Relaxed structures from a DFT study of HCO adsorbed on Si-terminated Mo3Si(110) precovered with 17.7 Si per nm²

They can include metastable forms and reference structures, such as a clean host or a free molecule. Learned potentials proposed many of the starting structures, and made any amorphous part.

A slab (CHMo48OSi48), relaxed in rev-vdW-DF2 with the first 32 atoms held:
99
Lattice="11.9807 0 0 -3.9936 11.2955 0 0 0 25" pbc="T T F"
Si 5.99 0 6
Si 9.984 1.412 6
Si 1.997 2.824 6
Si 5.99 4.236 6
Si -1.997 5.648 6
Si 1.997 7.06 6
Si 5.99 8.472 6
Si -1.997 9.884 6
Mo 0.499 0.706 6.865
Mo 3.494 0.706 6.865
Mo -0.499 3.53 6.865
Mo 8.486 3.53 6.865
Mo 4.493 6.354 6.865
Mo 7.488 6.354 6.865
Mo 0.499 9.178 6.865
Mo 3.494 9.178 6.865
Mo 7.987 0.706 7.729
Mo 5.99 2.118 7.729
Mo 3.994 3.53 7.729
Mo 1.997 4.942 7.729
Mo 0 6.354 7.729
Mo -1.997 7.766 7.729
Mo 7.987 9.178 7.729
Mo 5.99 10.589 7.729
Mo 1.498 2.118 8.594
Mo 10.483 2.118 8.594
Mo 6.489 4.942 8.594
Mo 9.485 4.942 8.594
Mo 2.496 7.766 8.594
Mo 5.491 7.766 8.594
Mo -1.498 10.589 8.594
Mo 1.498 10.589 8.594
Si 11.975 0.005 9.451
Si 3.977 1.391 9.456
Si 8.004 2.839 9.461
Si -0.009 4.236 9.451
Si 4.01 5.669 9.462
Si 7.971 7.039 9.465
Si 0.008 8.482 9.459
Si 3.985 9.859 9.458
Mo 9.45 0.66 10.304
Mo 6.527 0.75 10.285
Mo 5.471 3.482 10.275
Mo 2.544 3.604 10.275
Mo 1.462 6.291 10.309
Mo -1.458 6.398 10.307
Mo -2.54 9.143 10.3
Mo 6.5 9.215 10.316
Mo 0.008 2.146 11.127
Mo 1.964 0.683 11.166
Mo 10.004 3.538 11.187
Mo 7.989 4.917 11.191
Mo 5.984 6.336 11.217
Mo 3.981 7.727 11.211
Mo 1.991 9.17 11.171
Mo -0.029 10.569 11.188
Mo 4.442 2.061 12.122
Mo 8.411 7.672 12.095
Mo 4.433 10.455 12.142
Mo 7.584 2.14 12.21
Mo 0.485 4.851 12.243
Mo 3.555 5.034 12.223
Mo -0.514 7.843 12.158
Mo 7.508 10.694 12.166
Si 2.082 2.918 12.62
Si 6.053 0.12 12.699
Si 9.953 1.323 12.724
Si 5.928 4.124 12.722
Si -1.892 5.718 12.7
Si 1.842 7.034 12.682
Si 6.105 8.533 12.778
Si -2.124 9.702 12.788
Si 3.207 0.453 13.456
Si 0.533 1.239 13.496
Si 0.807 9.524 13.45
Si 7.323 5.938 13.607
Si 3.297 8.844 13.59
Si -0.996 3.29 13.671
Si 8.603 3.831 13.728
Si 4.864 6.581 13.71
Si 8.136 0.62 14.354
Si 5.938 2.123 14.35
Si 3.824 3.464 14.402
Si 2.197 5.472 14.415
Si 5.99 10.424 14.401
Si 8.159 8.008 14.711
Si -1.815 6.763 14.791
Si -3.393 10.397 14.78
Si 1.618 2.565 15.181
Si -0.068 8.258 15.203
Si 1.921 11.15 15.246
Si 6.022 4.407 15.292
Si 0.186 4.568 15.284
Si 5.803 8.134 15.389
Si 2.345 7.686 15.486
Si -0.534 10.627 15.534
C -2.272 11.278 16.225
O 1.661 1.381 16.394
H -2.539 10.805 17.186

A slab (CHMo48OSi48), relaxed in rev-vdW-DF2 with the first 32 atoms held:
99
Lattice="11.9807 0 0 -3.9936 11.2955 0 0 0 25" pbc="T T F"
Si 5.99 0 6
Si 9.984 1.412 6
Si 1.997 2.824 6
Si 5.99 4.236 6
Si -1.997 5.648 6
Si 1.997 7.06 6
Si 5.99 8.472 6
Si -1.997 9.884 6
Mo 0.499 0.706 6.865
Mo 3.494 0.706 6.865
Mo -0.499 3.53 6.865
Mo 8.486 3.53 6.865
Mo 4.493 6.354 6.865
Mo 7.488 6.354 6.865
Mo 0.499 9.178 6.865
Mo 3.494 9.178 6.865
Mo 7.987 0.706 7.729
Mo 5.99 2.118 7.729
Mo 3.994 3.53 7.729
Mo 1.997 4.942 7.729
Mo 0 6.354 7.729
Mo -1.997 7.766 7.729
Mo 7.987 9.178 7.729
Mo 5.99 10.589 7.729
Mo 1.498 2.118 8.594
Mo 10.483 2.118 8.594
Mo 6.489 4.942 8.594
Mo 9.485 4.942 8.594
Mo 2.496 7.766 8.594
Mo 5.491 7.766 8.594
Mo -1.498 10.589 8.594
Mo 1.498 10.589 8.594
Si -0.009 4.228 9.434
Si -0.005 8.487 9.443
Si 3.986 9.861 9.435
Si 0.01 0.006 9.461
Si 3.974 1.392 9.477
Si 7.987 2.848 9.457
Si 4.019 5.641 9.467
Si 7.966 7.039 9.476
Mo 9.447 0.677 10.278
Mo 6.523 0.767 10.286
Mo 5.469 3.475 10.31
Mo 2.546 3.573 10.312
Mo 1.477 6.306 10.278
Mo -1.49 6.406 10.296
Mo -2.556 9.131 10.304
Mo 6.533 9.216 10.312
Mo 9.965 3.534 11.146
Mo 1.982 9.146 11.12
Mo 1.968 0.701 11.222
Mo -0.003 2.132 11.154
Mo 7.973 4.927 11.228
Mo 5.997 6.35 11.245
Mo 3.977 7.719 11.159
Mo -0.007 10.578 11.218
Mo 4.471 10.474 12.045
Mo 0.41 4.832 12.055
Mo -0.475 7.794 12.105
Mo 4.4 2.039 12.193
Mo 3.561 5.052 12.206
Mo 8.395 7.751 12.226
Mo 7.535 10.71 12.25
Mo 7.573 2.109 12.292
Si 6.07 0.067 12.648
Si 9.955 1.336 12.697
Si -1.952 5.78 12.717
Si 1.81 6.902 12.721
Si 5.997 8.536 12.721
Si -1.98 9.746 12.685
Si 2.025 2.994 12.752
Si 5.919 4.081 12.76
Si 3.269 8.869 13.412
Si 0.837 9.433 13.466
Si 3.236 0.428 13.594
Si 0.621 1.194 13.633
Si -0.849 3.268 13.603
Si 8.768 3.739 13.736
Si 7.461 5.824 13.663
Si 5.068 6.412 13.74
Si 8.064 0.531 14.348
Si 5.974 10.495 14.309
Si 5.798 2.078 14.428
Si 3.776 3.574 14.416
Si 8.4 9.596 14.421
Si 0.642 4.853 14.705
Si 2.768 5.976 14.7
Si -1.108 6.494 14.825
Si 5.866 8.245 15.243
Si 2.009 10.946 15.165
Si 8.28 7.389 15.265
Si 1.611 2.681 15.371
Si 6.015 4.363 15.361
Si -0.302 8.653 15.375
Si -1.696 10.63 15.515
Si 3.493 8.117 15.62
C 2.152 9.36 16.409
O 0.935 8.632 16.531
H 2.455 9.708 17.413

A slab (Mo48Si48), relaxed in rev-vdW-DF2 with the first 32 atoms held:
96
Lattice="11.9807 0 0 -3.9936 11.2955 0 0 0 25" pbc="T T F"
Si 5.99 0 6
Si 9.984 1.412 6
Si 1.997 2.824 6
Si 5.99 4.236 6
Si -1.997 5.648 6
Si 1.997 7.06 6
Si 5.99 8.472 6
Si -1.997 9.884 6
Mo 0.499 0.706 6.865
Mo 3.494 0.706 6.865
Mo -0.499 3.53 6.865
Mo 8.486 3.53 6.865
Mo 4.493 6.354 6.865
Mo 7.488 6.354 6.865
Mo 0.499 9.178 6.865
Mo 3.494 9.178 6.865
Mo 7.987 0.706 7.729
Mo 5.99 2.118 7.729
Mo 3.994 3.53 7.729
Mo 1.997 4.942 7.729
Mo 0 6.354 7.729
Mo -1.997 7.766 7.729
Mo 7.987 9.178 7.729
Mo 5.99 10.589 7.729
Mo 1.498 2.118 8.594
Mo 10.483 2.118 8.594
Mo 6.489 4.942 8.594
Mo 9.485 4.942 8.594
Mo 2.496 7.766 8.594
Mo 5.491 7.766 8.594
Mo -1.498 10.589 8.594
Mo 1.498 10.589 8.594
Si 7.981 7.038 9.441
Si 0.006 0.006 9.462
Si 3.973 1.392 9.47
Si 7.999 2.841 9.456
Si -0.003 4.235 9.454
Si 4.005 5.657 9.453
Si 0.003 8.49 9.468
Si 3.982 9.865 9.453
Mo 6.526 0.749 10.28
Mo 9.454 0.659 10.293
Mo 5.463 3.464 10.286
Mo 2.533 3.585 10.293
Mo 1.464 6.32 10.301
Mo -1.461 6.41 10.302
Mo -2.524 9.152 10.309
Mo 6.519 9.207 10.302
Mo 1.979 0.694 11.21
Mo 0.018 2.134 11.153
Mo 10.008 3.534 11.171
Mo 7.992 4.917 11.187
Mo 5.996 6.337 11.191
Mo 3.997 7.745 11.179
Mo 1.989 9.157 11.18
Mo -0.019 10.585 11.206
Mo 8.398 7.652 12.049
Mo 3.561 5.048 12.141
Mo 4.451 10.441 12.114
Mo 4.416 2.054 12.169
Mo 7.595 2.136 12.2
Mo 0.48 4.876 12.17
Mo -0.504 7.857 12.192
Mo 7.518 10.696 12.155
Si 6.082 0.106 12.687
Si 9.966 1.306 12.704
Si 2.038 2.928 12.722
Si 5.932 4.113 12.711
Si -1.895 5.719 12.678
Si 1.86 7.047 12.729
Si 6.094 8.522 12.747
Si -2.157 9.726 12.805
Si 0.651 9.659 13.503
Si 3.16 0.476 13.64
Si -0.88 3.224 13.626
Si 7.31 5.895 13.613
Si 4.833 6.598 13.646
Si 3.166 8.966 13.625
Si 0.593 1.202 13.675
Si 8.684 3.807 13.693
Si 8.19 0.636 14.337
Si 5.975 2.096 14.347
Si 3.923 3.558 14.348
Si 2.145 5.243 14.31
Si 6.001 10.402 14.361
Si 8.157 7.897 14.661
Si -1.72 6.777 14.768
Si -3.52 10.375 14.791
Si 0.053 4.7 15.176
Si 0.09 8.15 15.174
Si 2.043 11.081 15.182
Si 1.805 2.686 15.315
Si 6.046 4.369 15.315
Si 2.423 7.428 15.358
Si 5.813 8.112 15.362
Si -0.325 10.592 15.736
